Computed values

According to ωB97M-V/SMD//B3LYP-D4, the second transition state in the aqueous oxidation of the Si-Ge bond of SiH(GeH3)2-GeH3 (a cluster model of SiGe) by H2O2 with NH3 (3 further explicit waters, etchant at 1 mol/L, its parts already together, multistep oxidation; at this point: Ge-O forms, Si-Ge breaks and O-O breaks) has a Si-Ge Wiberg bond order (bond to the leaving group) of 0.67, an intrinsic atomic orbital charge on the central Si of 0.51 e and an intrinsic atomic orbital charge on the leaving Ge of 0.14 e.
According to rev-vdW-DF2, the transition state for diffusion of O into the Rh(100) surface (1.7 O atoms/nm², between its most stable site up to 2.15 Å deep and that 2.15 to 4.3 Å deep) (remark: the saddle leads to a state with a displaced host atom) has a vibrational frequency of O in the fixed host (lower of two modes across the path) of 338 cm⁻¹ and a vibrational frequency of O in the fixed host (higher of two modes across the path) of 363 cm⁻¹.
At the r2SCAN level, Mo substitution for Al at the coincidence-lattice interface between RuAl(110) and O-terminated α-quartz SiO2(0001) (substituting on the most compressed Al site, one solute atom per 1.26 nm², matched at 10:6 surface cells, rotated by 0°, SiO2 strained by 1.1% and -1%) (remark: not checked against measurements; an idealized interface, with no sites tried inside the SiO2; the partner has distorted; may not be fully relaxed; the host has moments that may be an artifact; the interface was relaxed in a higher electronic state) shows a segregation energy from a substitutional site in bulk RuAl (negative if bound) of 1.03 eV.
According to HSE06, Ca on Hf's site next to Si on Hf's site in monoclinic HfO2 (P21/c) (charge -1, spin 1/2, about C1 symmetry, nucleus: O with 1 O at 2.10 Å and 3 Hf at 2.10 to 2.15 Å, 2.1 Å from the atom with the most spin) (remark: this charge is never the stable one) has a principal ¹⁷O hyperfine value (smallest in size) of -0.42 MHz, a principal ¹⁷O hyperfine value (middle in size) of -0.97 MHz, a principal ¹⁷O hyperfine value (largest in size) of -235 MHz and a core-polarization part of the isotropic ¹⁷O hyperfine coupling of 66.7 MHz.
At the r2SCAN+rVV10 level, an orthorhombic (Pca2_1) Hf0.5Zr0.5O2(001) ferroelectric capacitor with O-terminated RuO2(100) electrodes at zero bias (8 cation planes thick, ordered alloy, rutile RuO2 strained to fit the film, abrupt single-domain model, polarization counted from cubic fluorite, with 1/2 N added for each outermost cation at its top interface, polarized away from the top interface, at the interface that the polarization points away from) (remark: not checked against measurements; the film reconstructed here) shows an areal density of N-N bonds of 1.3 per nm², a shortest length of N-N bonds of 1.13 Å, a mean length of N-N bonds of 1.13 Å, an areal density of O-N bonds of 1.3 per nm², a shortest length of O-N bonds of 1.23 Å and a mean length of O-N bonds of 1.23 Å.
At the r2SCAN-D4//rev-vdW-DF2 level, the sublimation CdBr2(s) → CdBr2(g) (layered structure, space group P63mc, 2 formula units per primitive cell) (remark: the same calculation in rev-vdW-DF2 missed its lab check on differences between like compounds) shows a static sublimation energy (no vibrations) of 168.6 kJ/mol, a sublimation enthalpy at 298 K of 165.1 kJ/mol and a D4 dispersion part of the static sublimation energy of 27.8 kJ/mol.
At the RPBE level, a single Mo atom adsorbed at an A-type, square-microfaceted step of Zr(0001) (remark: the same calculation in r2SCAN+rVV10 missed its lab check on barriers; the slab's magnetism may be an artefact) shows a hopping barrier along the step's foot of 0.861 eV and a barrier for descending the step by exchange, from its upper edge of 0.082 eV.
At the rev-vdW-DF2 level, O3(ads) on Ir(211) at a preadsorbed hfac coverage of 1.6 nm⁻² (1.82 nm² cell, hfac: hexafluoroacetylacetonate) (remark: this method missed its lab check on clean surfaces; an adsorbed state may be short-lived; only a state on top of the layer, and a chemisorbed one may have been missed; it may split as it lands) shows an adsorption energy (negative if bound) of -0.22 eV.
According to RPBE ΔSCF on r2SCAN+rVV10 geometries, a surface Ta atom (bonded to H and 3 N; level with the adsorbate-free surface's top heavy atom) beside reacted acetic acid (split into C2H3O (on Ta), O (on Ta) and H (on Ta)) on bare θ-TaN(0001), ending in Ta (θ = 1.12 nm⁻²) (remark: its lab check passed, but had no case like this; the surface is metastable, as it has a lower form; other products may be lower) has a core-level Ta 4f7/2 binding-energy shift (relative to the substrate's own line) of -0.69 eV.
According to r2SCAN ΔSCF on r2SCAN+rVV10 geometries, an N atom (bonded to 2 C and Ta, and to Al of the surface; N-C 1.48 to 1.49 Å, N-Ta 2.44 Å, N-surface Al 1.94 Å) of intact adsorbed Ta(NMe2)5 on bare, unpassivated (0001) surface of the α polymorph of Al2O3 (θ = 0.73 nm⁻²) (remark: not checked against measurements; partly dissociated, with a bond stretched by over 18%; at best metastable, as a reacted form is lower) has a core-level N 1s binding-energy shift (relative to N bonded to 2 C and Ta in gaseous Ta(NMe2)5, a mean over 5 such atoms) of 0.54 eV, an initial-state part of the N 1s shift (relative to N bonded to 2 C and Ta in gaseous Ta(NMe2)5, a mean over 5 such atoms) of 1.18 eV and a final-state (screening) part of the N 1s shift (relative to N bonded to 2 C and Ta in gaseous Ta(NMe2)5, a mean over 5 such atoms) of -0.64 eV.
At the r2SCAN level, an O atom (bonded to 3 In; 3.61 Å from the defect) at an O vacancy (charge 0; the missing O was bonded to 3 In; nearest metals In at 1.5 Å, In at 2.3 Å, In at 2.8 Å, In at 3.8 Å and In at 3.9 Å) in amorphous InGaZnO_x (In/Ga/Zn molar ratio 4/1/1) (remark: such values missed their lab check; a learned potential made the glass; includes a lasting rearrangement of the glass) shows a quadrupole coupling C_Q of ¹⁷O of 5.20 MHz and a field-gradient asymmetry η of 0.88.
At the r2SCAN-D4//ωB97X-D3(BJ) level, the gas-phase protolysis Si(CH3)4 + CH3C(O)OH → Si(CH3)3(OC(CH3)(O)) + CH4 shows a reaction enthalpy at 298 K of -109.7 kJ/mol.
At the r2SCAN+rVV10//rev-vdW-DF2 level, atomic nickel adsorbed on the Si-terminated (111) surface of NiSi2 with 5.2 preadsorbed CH3 per nm² (simulation cell of 1.15 nm² in the surface plane) (remark: the same calculation in rev-vdW-DF2 missed its lab check on clean surfaces) shows a formation energy (against Ni(s)) of -0.48 eV and a change in adsorption energy from the clean surface (positive if weaker) of -0.20 eV.
According to HISS, interstitial H in amorphous In-Hf-Zn oxide (In:Hf:Zn = 3:1:2) (145-atom sample no. 2) (remark: a learned potential made the glass; the activation energy is too high, to judge by measurements on In-Ga-Zn oxides) has a long-range migration barrier from the deepest site (charge +1) of 1.31 eV.
At the r2SCAN level, B(Si)–Y(Hf) in hafnium orthosilicate (No. 141) (charge 0, atom: B with 4 O at 1.38 to 1.54 Å, part of the defect) shows a Bader charge of B (ground state) of 2.38 e.
According to r2SCAN molecular dynamics, one impact of a neutral 5 eV Cl atom on bare non-crystalline InGaZnO4 (incidence along the normal, b = 1.69 Å to O at the top and b = 0.10 Å to In at depth 1.2 Å below the top, aimed 0.1 Å from the highest In atom, slab at 0 K, depths referenced to the host's highest atom, positive below, negative above) (remark: one trajectory, not a mean; a learned potential made the glass) has a kinetic energy of the projectile (at 91.3 fs) of 0.70 eV, a kinetic energy of the projectile (at 130.3 fs) of 0.37 eV and a kinetic energy of the projectile (at 171.7 fs) of 0.26 eV.